Simulation summary

Crystal & Symmetry & System & Functional & Result \\
\hline
cubic HfFe₄Pt & F4̄3m, no. 216 & V_Pt× defect, supercell size: 24 atoms & MS-B86bl & electronic density of states near the Fermi level (within about 0.4 eV) 0.850 states/eV per atom; spin polarisation in the vicinity of the Fermi level -37.54 %; highest spin moment of any atom 2.470 μ_B \\
tetragonal PtCu & I4₁/amd, no. 141 & - & r2SCAN+D3(BJ)-ATM & electronic density of states near the Fermi level (within about 0.4 eV) 0.788 states/eV per atom \\
trigonal ordered PtS₀.₇₅Te₁.₂₅ & P3m1, no. 156 & - & SCAN+rVV10 & electronic density of states near the Fermi level (within about 0.4 eV) 0.323 states/eV per atom \\
tetragonal Y₂Ir₄CoSi₃ & P4̄m2, no. 115 & - & PBEsol & electronic density of states near the Fermi level (within about 0.4 eV) 0.596 states/eV per atom; spin polarisation in the vicinity of the Fermi level -8.09 %; highest spin moment of any atom 0.954 μ_B \\
triclinic PdAu₄In & P1̄, no. 2 & - & r2SCAN & electronic density of states near the Fermi level (within about 0.4 eV) 0.314 states/eV per atom \\
monoclinic Au₄Ag₃In₂ & C2/m, no. 12 & - & PBEsol & electronic density of states near the Fermi level (within about 0.4 eV) 0.298 states/eV per atom \\
Fe4Pt3Ni7 & P4/mmm & Mn substituting for Ni (site 1 of 4), 14.3% Mn & LDA & electronic density of states near the Fermi level (within about 0.4 eV) 1.238 states/eV per atom; spin polarisation in the vicinity of the Fermi level -18.04 %; cell spin magnetic moment 15.54 μ_B; highest spin moment of any atom 2.577 μ_B \\
monoclinic Ag₆Zn₆Sn & C2/m, no. 12 & - & HISS & electronic density of states near the Fermi level (within about 0.4 eV) 0.213 states/eV per atom \\